First-principles data

With DFT-PBEsol, we obtain for orthorhombic Mo3AlGa2Sb3 (Fmm2, #42) (-1.6% equibiaxial strain in (100)) a lowest q = 0 optical phonon frequency ν_opt (minus sign if imaginary) of 105.9 cm⁻¹.

With WC, we obtain for trigonal SrZnCdF6 (P312, #149) a polycrystalline shear modulus in the Voigt-Reuss-Hill approximation of 21.87 GPa, an aggregate Young's modulus Y (VRH) of 59.35 GPa, an ω_max(Γ) of the simulation cell of 433.7 cm⁻¹, a mixing energy relative to SrZn2F6 and SrCd2F6 in the P-31m structure of 6.493 meV per atom, a polycrystalline Poisson's ratio ν (Hill average) of 0.357 and a longitudinal sound velocity vl (polycrystalline) of 4.646 km/s.

With PET-OMat-S (machine-learned potential), we obtain for tetragonal Mn2GaSi (P4/mmm, #123) a bulk modulus K of 146 GPa.

Calculations on NaBeP (P4/nmm) with DFT-PBEsol yield a computed bandgap energy of 1.5 eV.

Calculations on tetragonal In2GaAlAs4 (P-4m2, #115) (cell parameters taken from In2GaAlSb4) with BEEF-vdW yield a lowest q = 0 optical phonon frequency ν_opt (minus sign if imaginary) of 47.91 cm⁻¹.

With DFT-PBEsol, we obtain for trigonal Pb3Sn3S2Se4 (P-3m1, #164) a computed bandgap energy of 0.0 eV.

With DFT (LDA), we obtain for tetragonal CdY2ScN (P4/mmm, #123) an electronic density of states near the Fermi level (within about 0.2 eV) of 0.776 states/eV per atom.

Calculations on rhombohedral GaZn2Ge (R3m, #160) with PET-OMat-S (machine-learned potential) yield an elastic stiffness coefficient c11 of 67.57 GPa, an elastic stiffness coefficient c12 of 54.98 GPa, an elastic stiffness coefficient c13 of 46.49 GPa, an elastic stiffness coefficient c33 of 60.14 GPa and an elastic stiffness coefficient c44 of 4.73 GPa.

With DFT (LDA), we obtain for YTlGeCl6 (P312) an elastic stiffness coefficient c13 of 16.93 GPa, an elastic stiffness coefficient c33 of 21.98 GPa, an elastic stiffness coefficient c44 of 8.24 GPa, a polycrystalline Poisson's ratio ν (Hill average) of 0.385, a longitudinal sound velocity vl (polycrystalline) of 2.878 km/s and an aggregate shear-wave velocity VS of 1.242 km/s.

With DFT-r2SCAN, we obtain for trigonal K4SeSO6 (P3m1, #156) (-3% equibiaxial strain in (0001), other strain components zero) a computed minimum direct band gap of 4.946 eV.

Calculations on orthorhombic Rb2H4SeSI2 (Pmm2, #25) with PBEsol+SOC yield a computed bandgap energy of 3.4 eV.

With PET-OMat-S (machine-learned potential), we obtain for trigonal Sr2Zn2O2SeTe (P3m1, #156) a polycrystalline shear modulus in the Voigt-Reuss-Hill approximation of 23.92 GPa, an aggregate Young's modulus Y (VRH) of 61.84 GPa, an elastic stiffness coefficient c11 of 92.87 GPa, an elastic stiffness coefficient c12 of 40.68 GPa, an elastic stiffness coefficient c13 of 29.78 GPa and an elastic stiffness coefficient c33 of 69.09 GPa.

With DFT (LDA), we obtain for monoclinic Cu2CdSiS2Te2 (C2, #5) (under uniaxial strain of -2% in the [001] direction) a cell volume per atom of 22 Å^3/atom.

Calculations on monoclinic titanium orthosilicate (TiSiO4) (P2/c, #13) with DFT-r2SCAN yield a polycrystalline shear modulus in the Voigt-Reuss-Hill approximation of 140.5 GPa, an aggregate Young's modulus Y (VRH) of 360.1 GPa, a polycrystalline Poisson's ratio ν (Hill average) of 0.281, a longitudinal sound velocity vl (polycrystalline) of 10.32 km/s and an aggregate shear-wave velocity VS of 5.690 km/s.

With DFT-HSE06, we obtain for rhombohedral Y6MoO12 (R-3, #148) (under uniaxial strain of -1.5% in the [11-20] direction) a computed bandgap energy of 3.6 eV.

Calculations on tetragonal SrZn3Ga (I4mm, #107) with DFT-HSE06 (remark: doubtful: it includes the strain energy of another functional's geometry) yield a ΔEf of -0.3 eV atom⁻¹.

With DFT-r2SCAN, we obtain for RbBeBr2Cl (Cmc21) a ΔEf of -1.7 eV atom⁻¹.

With SevenNet-0+D3(BJ) (machine-learned potential), we obtain for InAl3N3P (Pm) (-2.25% biaxial strain in the (001) plane) a cell volume per atom of 13 Å^3/atom.

With DFT-PBEsol, we obtain for hexagonal ScZrCu4Ga2 (P-6m2, #187) a lowest q = 0 optical phonon frequency ν_opt (minus sign if imaginary) of 88.69 cm⁻¹, a phonon-limited basal-plane resistivity at 300 K of 19.06 μΩ·cm, a ρc (phonon-limited, 300 K) of 43.81 μΩ·cm, an EPC constant λ of 0.313 and an electron mean free path at 300 K of 7.305 nm.

Calculations on tetragonal Sc2RuCu2 (I4/mmm, #139) with r2SCAN+SOC yield a ΔEf of -0.4 eV atom⁻¹.

With DFT-r2SCAN, we obtain for orthorhombic YGa2 (Cmcm, #63) an electronic density of states near the Fermi level (within about 0.2 eV) of 0.463 states/eV per atom.

With DFT-r2SCAN, we obtain for orthorhombic HfTiPt2W2 (Imm2, #44) (cell parameters taken from HfTiNi2W2) a mean nearest-neighbour distance of 2.635 angstrom and an average nearest-neighbor distance at the 6-coordinate Pt site of 2.535 angstrom.

With r2SCAN+rVV10, we obtain for rhombohedral ordered GaP0.8Sb0.2 (R3m, #160) (remark: doubtful: the gap is so narrow that the bands may be inverted) an orientationally averaged effective hole mass (harmonic average) of 0.206 m_0.

Calculations on trigonal CdHg2S3 (P3m1, #156) with B3LYP yield a computed minimum direct band gap of 1.040 eV.